Crystal; System; Theory; Remark; Result
Pt on Si's site near the interface of pseudomorphic Si0.75Ge0.25 on Si(001); 2.1 Å into the Si0.75Ge0.25 from interface 1, at a site bonded to 4 Si; DFT-r2SCAN; "one site in one model; one charge is only metastable"; "(+1/0) charge transition level above the VBM of Si₀.₇₅Ge₀.₂₅ -0.06 eV; (-1/-2) charge transition level above the VBM of Si₀.₇₅Ge₀.₂₅ 0.70 eV"
a Ge vacancy near the interface of SiO2 on Si0.75Ge0.25(110) strained to Si; 2.8 Å into the Si0.75Ge0.25 from interface 1, at a site bonded to 4 Si; DFT-r2SCAN; "one site in one model; a metastable level in HSE06; the defect moves or rebonds away from this site; a nearby site is lower; a lower state of another sort isn't counted; its rebonding leaves an atom further out short of a bond; not converged with the cell's size; the same calculation in HSE06 missed its lab check"; (-2/-3) charge transition level above the VBM of Si₀.₇₅Ge₀.₂₅ 0.39 eV
Si vacancy near the interface of HfO₂/SiO₂ on Si₀.₇₅Ge₀.₂₅(001) pseudomorphically strained to Si; distance into Si₀.₇₅Ge₀.₂₅ from interface 4 of 3.1 Å, interface 4 being the lower (001) face of Si₀.₇₅Ge₀.₂₅ against SiO₂, neighbours 2 Ge + 2 Si; HISS; "one site in one model; not converged with the cell's size; the same calculation in HSE06 missed its lab check"; (-1/-2) charge transition level above the VBM of Si₀.₇₅Ge₀.₂₅ 1.04 eV